Relaxed structures from a DFT study of Zn on Al's site at the Al core of the 30° Shockley partial in AlP (F-43m)

They can include metastable forms and reference structures, such as a clean host or a free molecule. Learned potentials proposed many of the starting structures, and made any amorphous part.

The defect in the dipole's cell (Al287P288Zn, charge +2, net moment 1 μB), relaxed in r2SCAN:
576
Lattice="20.7067 -18.9869 0.9243 19.6401 18.9869 -0.847 0 0 15.4947" pbc="T T T"
P 12.065 9.076 -0.358
Al 14.317 9.861 -0.251
Al 27.741 9.871 -0.307
P 16.6 5.921 -0.194
P 23.32 5.914 -0.158
Al 18.84 6.703 -0.161
Al 25.543 6.711 -0.209
P 18.814 9.073 -0.183
P 25.518 9.075 -0.224
Al 21.051 9.859 -0.176
P 14.341 12.242 -0.239
P 21.053 12.23 -0.151
Al 16.593 13.025 -0.165
Al 23.285 13.017 -0.178
P 21.158 2.752 -0.072
Al 23.379 3.547 -0.09
Al 16.667 3.554 -0.124
P 16.654 15.402 -0.094
P 23.306 15.388 -0.11
Al 18.908 16.205 -0.064
Al 14.696 0.402 0.045
Al 21.284 0.385 0.05
P 12.533 -0.445 0.129
P 19.059 -0.401 0.058
P 25.757 -0.411 0.075
P 16.963 -3.555 0.197
Al 19.192 -2.768 0.169
Al 25.937 -2.779 0.245
Al 12.557 -2.819 0.272
P 28.29 -6.718 0.382
Al 10.36 -6.076 0.445
P 30.55 -3.489 0.388
Al 30.534 -5.894 0.472
P 10.396 -3.753 0.45
P 8.102 -6.762 0.567
Al 5.882 -2.796 0.676
Al 32.825 -2.756 0.758
P 5.929 -0.414 0.808
Al 3.772 0.426 0.908
P 39.787 -0.404 0.995
Al 37.569 0.401 1.035
P 33.021 -0.373 1.076
P 4.087 2.781 1.15
Al 6.364 3.548 1.22
P 6.418 5.92 1.325
Al 33.339 3.639 1.385
P 33.356 5.99 1.441
Al 8.68 6.677 1.503
P 9.251 -0.594 1.61
P 11.029 2.712 1.609
P 31.099 2.942 1.597
Al 28.874 6.778 1.609
P 28.869 9.129 1.62
Al 10.94 9.883 1.558
Al 13.27 3.543 1.727
P 13.214 5.915 1.653
P 26.669 5.936 1.724
Al 15.462 6.703 1.729
P 15.447 9.077 1.698
Al 24.4 9.86 1.721
P 24.395 12.227 1.744
P 17.798 2.759 1.836
Al 26.71 3.571 1.788
P 19.966 5.915 1.785
Al 22.197 6.703 1.778
P 22.17 9.071 1.759
Al 17.692 9.861 1.75
P 17.707 12.236 1.773
Al 19.949 13.026 1.794
P 24.505 2.757 1.855
Al 20.031 3.546 1.853
P 20 15.4 1.866
Al 22.238 16.204 1.852
P 15.726 -0.398 2.036
P 22.418 -0.411 2
P 29.043 -0.412 1.988
Al 11.358 0.383 1.983
Al 17.948 0.395 1.996
Al 24.629 0.39 1.989
Al 31.1 0.652 1.952
P 18.089 -16.215 2.097
Al 20.329 -15.415 2.069
P 20.326 -3.561 2.114
Al 15.853 -2.766 2.137
Al 22.558 -2.778 2.125
P 20.391 -13.044 2.155
Al 22.635 -12.256 2.169
Al 15.948 -12.224 2.21
P 15.944 -9.862 2.242
P 22.655 -9.883 2.201
Al 18.178 -9.08 2.2
Al 24.9 -9.102 2.248
P 18.152 -6.713 2.189
P 24.892 -6.726 2.225
Al 20.386 -5.93 2.176
P 13.636 -3.569 2.231
P 27.098 -3.562 2.215
Al 13.677 -5.938 2.267
Al 27.136 -5.941 2.296
Al 9.224 -2.898 2.301
Al 29.34 -2.767 2.267
P 29.407 -9.919 2.388
Al 11.468 -9.098 2.373
P 11.455 -6.74 2.407
P 31.666 -6.708 2.434
Al 6.981 -5.98 2.515
Al 33.926 -5.952 2.613
P 6.997 -3.616 2.564
Al 7.239 0.393 2.619
P 33.98 -3.569 2.68
Al 36.254 -2.792 2.774
P 2.741 -0.407 2.853
Al 0.532 0.404 2.893
P 36.459 -0.418 2.958
Al 34.271 0.403 3
P 7.542 2.714 3.142
P 34.406 2.775 3.284
Al 32.245 6.762 3.398
Al 9.825 3.456 3.482
P 9.818 5.851 3.467
P 29.997 6.04 3.536
P 12.065 9.073 3.517
Al 29.997 3.705 3.551
Al 12.063 6.684 3.568
Al 14.316 9.859 3.624
Al 27.748 9.89 3.57
P 14.338 12.241 3.636
P 14.406 2.752 3.703
P 27.838 2.777 3.725
P 16.594 5.914 3.681
P 23.324 5.919 3.717
Al 18.835 6.701 3.714
Al 25.546 6.72 3.663
P 18.815 9.074 3.691
P 25.524 9.086 3.651
Al 21.053 9.863 3.697
P 21.064 12.237 3.722
Al 16.59 13.021 3.711
Al 23.299 13.03 3.696
P 21.164 2.756 3.801
Al 16.655 3.543 3.754
Al 23.383 3.552 3.783
P 16.645 15.397 3.787
P 23.354 15.407 3.762
Al 18.896 16.199 3.813
P 19.092 -0.404 3.93
Al 14.54 0.393 3.938
Al 21.306 0.39 3.927
Al 27.935 0.408 3.915
P 21.431 -16.211 4
Al 16.997 -15.407 4.049
Al 23.681 -15.416 4.018
Al 19.205 -2.771 4.043
P 12.28 -0.409 4.049
P 25.745 -0.414 3.953
P 17.044 -13.036 4.132
P 23.75 -13.044 4.109
Al 19.282 -12.245 4.1
P 19.291 -9.874 4.134
Al 21.531 -9.09 4.135
P 21.513 -6.719 4.121
Al 17.035 -5.929 4.128
Al 23.753 -5.94 4.149
P 16.981 -3.562 4.07
P 23.7 -3.568 4.081
Al 25.936 -2.781 4.122
Al 26.002 -12.263 4.176
P 26.032 -9.884 4.197
Al 14.831 -9.083 4.191
P 14.808 -6.721 4.187
Al 12.492 -2.773 4.152
P 12.603 -9.876 4.277
Al 28.283 -9.103 4.301
P 28.294 -6.71 4.254
Al 10.305 -5.913 4.327
Al 30.54 -5.894 4.342
P 10.257 -3.509 4.339
P 30.567 -3.484 4.255
P 8.094 -6.734 4.444
Al 5.956 -2.793 4.545
Al 32.856 -2.783 4.614
P 6.22 -0.417 4.636
Al 3.955 0.394 4.755
P 33.151 -0.417 4.934
P 39.751 -0.41 4.881
Al 37.55 0.405 4.925
Al 31.09 0.653 4.949
P 4.117 2.763 5.015
Al 6.382 3.537 5.077
Al 33.359 3.646 5.244
P 6.427 5.914 5.187
P 33.363 5.995 5.317
Al 8.684 6.678 5.37
Al 10.941 9.885 5.431
P 10.985 2.682 5.51
P 31.133 2.921 5.452
P 13.203 5.897 5.53
Al 28.875 6.774 5.489
P 28.869 9.125 5.494
Al 13.245 3.519 5.611
P 26.669 5.938 5.596
Al 15.454 6.693 5.603
P 15.443 9.07 5.571
P 22.168 9.071 5.632
Al 17.69 9.857 5.624
Al 24.397 9.857 5.595
P 17.708 12.233 5.647
P 24.39 12.222 5.623
P 17.802 2.759 5.706
P 24.505 2.756 5.729
Al 20.033 3.547 5.725
Al 26.708 3.574 5.651
P 19.966 5.915 5.658
Al 22.196 6.703 5.651
Al 19.95 13.025 5.665
P 20.003 15.4 5.734
Al 22.242 16.208 5.712
P 15.741 -0.405 5.847
Al 17.956 0.394 5.839
Al 20.325 -15.41 5.945
P 22.423 -0.409 5.886
P 29.173 -0.367 5.852
Al 24.636 0.391 5.876
P 18.085 -16.212 5.973
P 20.39 -13.04 6.03
Al 22.632 -12.247 6.044
P 20.329 -3.559 5.994
Al 15.853 -2.772 5.993
Al 22.561 -2.777 6.002
Al 15.955 -12.221 6.084
P 15.946 -9.859 6.122
P 22.656 -9.875 6.075
Al 18.18 -9.078 6.077
Al 24.903 -9.095 6.123
P 18.153 -6.711 6.068
P 24.9 -6.717 6.099
Al 13.68 -5.945 6.123
Al 20.388 -5.929 6.053
P 13.636 -3.578 6.063
P 27.119 -3.547 6.085
Al 29.362 -2.741 6.13
Al 11.237 0.373 6.067
Al 11.469 -9.104 6.213
P 11.457 -6.748 6.21
Al 27.145 -5.931 6.169
P 29.408 -9.917 6.258
P 31.666 -6.706 6.309
Al 6.976 -5.989 6.403
Al 9.196 -2.892 6.403
Al 33.926 -5.953 6.492
P 6.974 -3.629 6.478
P 33.977 -3.568 6.564
Al 36.25 -2.787 6.656
P 2.766 -0.4 6.66
Al 0.551 0.405 6.731
Al 7.116 0.415 6.708
P 36.434 -0.41 6.851
Al 34.25 0.445 6.893
P 7.503 2.75 7.038
P 9.205 -0.584 7.082
P 34.407 2.798 7.161
P 9.81 5.865 7.342
Al 32.243 6.776 7.272
Al 9.801 3.476 7.37
Al 29.997 3.656 7.406
P 30.01 6.003 7.404
Al 12.06 6.688 7.442
P 12.065 9.077 7.39
Al 27.74 9.873 7.445
Al 25.541 6.712 7.539
P 25.517 9.075 7.524
Al 14.317 9.86 7.498
P 14.341 12.241 7.512
P 14.43 2.756 7.573
P 27.83 2.79 7.596
Al 16.666 3.555 7.624
P 16.599 5.922 7.554
P 23.319 5.915 7.59
Al 18.839 6.704 7.587
P 18.813 9.074 7.565
Al 21.05 9.86 7.572
P 21.052 12.23 7.598
Al 16.594 13.024 7.585
Al 23.284 13.018 7.57
P 23.306 15.388 7.639
P 21.159 2.753 7.675
Al 23.379 3.549 7.657
P 16.654 15.402 7.661
Al 18.909 16.204 7.687
P 19.06 -0.4 7.807
P 25.802 -0.407 7.818
Al 14.695 0.402 7.793
Al 21.285 0.387 7.802
Al 27.995 0.439 7.762
P 21.437 -16.211 7.868
Al 17.005 -15.401 7.929
Al 23.69 -15.417 7.879
P 16.964 -3.555 7.945
Al 19.192 -2.768 7.917
P 12.532 -0.445 7.877
P 17.048 -13.033 8.008
P 23.754 -13.045 7.974
Al 26.007 -12.271 8.044
Al 19.285 -12.243 7.976
P 19.296 -9.873 8.009
Al 21.535 -9.088 8.01
P 21.52 -6.716 7.994
Al 17.025 -5.924 8.003
Al 23.76 -5.935 8.023
P 23.714 -3.561 7.954
Al 12.556 -2.819 8.02
Al 25.952 -2.777 7.994
P 26.034 -9.89 8.068
Al 14.821 -9.076 8.066
P 14.792 -6.71 8.064
P 28.293 -6.713 8.129
P 30.557 -3.485 8.131
P 12.585 -9.852 8.151
Al 28.283 -9.106 8.174
Al 10.359 -6.076 8.193
Al 30.537 -5.897 8.218
P 10.396 -3.753 8.198
P 8.101 -6.762 8.317
Al 5.881 -2.795 8.425
Al 32.838 -2.791 8.495
P 5.929 -0.413 8.557
P 39.792 -0.405 8.748
Al 3.772 0.427 8.658
P 33.089 -0.405 8.791
Al 37.578 0.404 8.796
P 4.086 2.781 8.898
Al 6.363 3.548 8.968
Al 33.367 3.647 9.132
P 6.418 5.92 9.072
P 33.359 5.995 9.187
Al 31.115 0.643 9.3
P 31.124 2.933 9.349
Al 8.68 6.677 9.25
Al 10.939 9.884 9.306
P 9.251 -0.594 9.358
P 11.029 2.712 9.357
P 13.214 5.915 9.4
Al 28.881 6.764 9.356
P 15.446 9.078 9.447
P 28.872 9.118 9.365
Al 13.269 3.544 9.474
Al 26.708 3.573 9.539
P 19.965 5.915 9.533
P 26.671 5.936 9.469
Al 15.461 6.704 9.477
Al 22.196 6.703 9.526
P 22.169 9.072 9.506
Al 17.691 9.862 9.499
Al 24.399 9.86 9.469
P 17.706 12.237 9.524
P 24.395 12.227 9.492
Al 19.948 13.026 9.543
P 17.797 2.759 9.583
P 24.506 2.755 9.598
Al 20.03 3.547 9.6
P 19.998 15.4 9.617
Al 22.237 16.204 9.601
P 22.435 -0.408 9.743
Al 11.357 0.383 9.73
Al 17.946 0.395 9.743
Al 24.652 0.39 9.736
P 18.091 -16.212 9.849
Al 20.332 -15.413 9.819
P 15.725 -0.398 9.783
P 29.119 -0.39 9.766
P 20.393 -13.042 9.903
Al 22.637 -12.254 9.917
P 22.658 -9.88 9.949
Al 18.18 -9.078 9.948
P 18.154 -6.711 9.936
Al 20.389 -5.928 9.923
P 20.331 -3.559 9.86
Al 15.853 -2.767 9.884
Al 22.564 -2.776 9.872
Al 15.954 -12.222 9.959
P 15.945 -9.86 9.989
Al 24.903 -9.098 9.996
P 24.898 -6.72 9.973
Al 13.677 -5.939 10.014
Al 27.143 -5.935 10.045
P 13.635 -3.57 9.978
P 27.115 -3.551 9.965
Al 9.224 -2.898 10.049
Al 29.366 -2.77 10.028
P 29.407 -9.918 10.135
Al 11.469 -9.101 10.12
P 11.455 -6.744 10.153
P 31.664 -6.707 10.184
Al 6.981 -5.979 10.264
P 6.997 -3.616 10.312
Al 33.924 -5.95 10.364
P 33.973 -3.568 10.437
Al 7.24 0.394 10.367
Al 36.245 -2.787 10.525
P 2.739 -0.407 10.603
Al 0.53 0.404 10.648
P 36.433 -0.41 10.703
Al 34.246 0.432 10.789
P 7.542 2.714 10.89
P 34.402 2.797 11.046
Al 9.825 3.457 11.23
P 9.818 5.852 11.214
Al 32.246 6.758 11.152
Al 29.989 3.67 11.334
P 30.005 6.012 11.276
Al 12.062 6.685 11.316
P 12.064 9.075 11.264
Al 27.75 9.886 11.315
P 14.406 2.752 11.45
P 16.593 5.914 11.428
Al 25.547 6.719 11.411
P 18.815 9.073 11.438
P 25.525 9.084 11.396
Al 14.314 9.863 11.373
Al 21.053 9.863 11.445
P 14.334 12.246 11.388
Al 23.299 13.03 11.443
P 21.164 2.755 11.546
P 27.825 2.779 11.475
Al 16.654 3.543 11.501
Al 23.383 3.551 11.529
P 23.325 5.918 11.462
Al 18.835 6.701 11.462
P 21.064 12.237 11.47
Al 16.586 13.025 11.46
P 16.638 15.402 11.537
P 23.355 15.407 11.51
Al 18.891 16.201 11.562
P 19.094 -0.404 11.673
P 25.774 -0.411 11.693
Al 14.539 0.393 11.686
Al 21.309 0.389 11.667
Al 27.97 0.423 11.707
P 21.43 -16.211 11.75
Al 16.997 -15.402 11.804
Al 23.681 -15.416 11.766
Al 19.283 -12.243 11.848
P 16.982 -3.562 11.816
P 23.705 -3.565 11.827
Al 19.206 -2.771 11.789
P 12.279 -0.409 11.796
P 17.046 -13.032 11.882
P 23.75 -13.045 11.856
Al 26.001 -12.263 11.924
P 19.292 -9.873 11.882
P 26.031 -9.885 11.944
Al 14.83 -9.084 11.939
Al 21.532 -9.089 11.882
P 14.808 -6.722 11.934
P 21.514 -6.717 11.867
Al 17.035 -5.929 11.875
Al 23.755 -5.939 11.896
Al 12.492 -2.774 11.899
Al 25.942 -2.78 11.874
P 12.602 -9.879 12.024
Al 28.282 -9.104 12.049
P 28.292 -6.713 12.004
P 30.563 -3.488 12.018
Al 10.306 -5.915 12.074
Al 30.537 -5.892 12.095
P 10.257 -3.51 12.086
P 8.095 -6.738 12.189
Al 5.956 -2.792 12.292
Al 32.846 -2.751 12.37
P 6.221 -0.416 12.383
Al 3.955 0.393 12.503
P 33.063 -0.395 12.646
P 39.734 -0.409 12.63
Al 37.525 0.402 12.68
P 4.117 2.762 12.763
Al 6.382 3.537 12.824
P 6.427 5.913 12.934
Al 33.33 3.655 13.013
P 33.365 6.004 13.071
Al 8.684 6.677 13.117
Zn 31.089 0.64 13.192
P 31.122 2.927 13.221
Al 28.881 6.765 13.233
P 28.871 9.119 13.236
Al 10.94 9.886 13.179
P 10.985 2.682 13.257
P 13.203 5.897 13.278
P 26.67 5.938 13.343
P 15.443 9.07 13.318
Al 24.398 9.856 13.342
Al 13.246 3.519 13.358
Al 26.703 3.574 13.41
P 19.967 5.914 13.405
Al 15.454 6.694 13.35
Al 22.198 6.701 13.398
P 22.169 9.069 13.379
Al 17.689 9.858 13.371
P 17.707 12.233 13.392
P 24.391 12.221 13.37
Al 19.949 13.025 13.412
P 17.802 2.759 13.453
P 24.501 2.754 13.474
Al 20.034 3.546 13.471
P 20.003 15.4 13.48
Al 22.242 16.208 13.458
P 15.742 -0.405 13.593
P 22.421 -0.411 13.625
P 29.11 -0.401 13.641
Al 17.957 0.394 13.584
Al 24.635 0.387 13.613
P 18.079 -16.215 13.725
Al 20.32 -15.413 13.695
P 20.328 -3.56 13.74
Al 15.853 -2.772 13.74
Al 22.56 -2.778 13.747
P 20.387 -13.042 13.778
Al 22.629 -12.25 13.791
Al 15.954 -12.217 13.835
P 22.653 -9.879 13.822
Al 18.18 -9.077 13.825
P 18.153 -6.71 13.815
P 24.891 -6.726 13.847
Al 20.387 -5.929 13.8
P 13.637 -3.578 13.81
P 27.102 -3.566 13.838
Al 11.238 0.373 13.815
P 15.947 -9.856 13.87
Al 24.898 -9.101 13.871
Al 13.68 -5.945 13.87
Al 27.135 -5.942 13.919
Al 29.339 -2.745 13.892
P 29.408 -9.918 14.006
Al 11.469 -9.106 13.96
P 11.457 -6.749 13.957
P 31.663 -6.706 14.058
Al 6.977 -5.99 14.149
Al 9.196 -2.893 14.15
Al 33.919 -5.94 14.243
P 6.975 -3.63 14.224
P 33.963 -3.556 14.319
Al 36.235 -2.78 14.404
P 2.763 -0.4 14.406
Al 0.546 0.403 14.475
Al 7.117 0.415 14.456
P 36.389 -0.403 14.602
Al 34.179 0.431 14.627
P 9.206 -0.584 14.829
P 7.504 2.75 14.785
P 34.392 2.789 14.914
Al 32.236 6.778 15.023
Al 9.801 3.476 15.117
Al 29.991 3.666 15.148
P 9.81 5.865 15.09
P 30.001 6.016 15.16
Al 12.06 6.688 15.189
P 14.431 2.756 15.32
P 27.823 2.785 15.344
Al 27.95 0.424 15.503
P 21.437 -16.213 15.614
Al 23.689 -15.418 15.626
Al 16.986 -15.408 15.677
P 23.752 -13.047 15.721
Al 19.28 -12.247 15.724
P 21.514 -6.72 15.742
P 23.701 -3.568 15.702
P 17.044 -13.038 15.757
Al 26.006 -12.273 15.791
P 19.293 -9.876 15.756
P 26.032 -9.893 15.816
Al 14.82 -9.075 15.814
Al 21.531 -9.092 15.758
P 14.792 -6.709 15.811
Al 17.024 -5.924 15.75
Al 23.754 -5.94 15.77
P 12.584 -9.849 15.901
Al 28.282 -9.109 15.922
